First-principles data

According to DFT-r2SCAN, UCsO3Cl in P21/m, #11 (remark: without LO-TO splitting) has a maximum zone-center phonon frequency (no LO-TO splitting) of 837 cm^-1.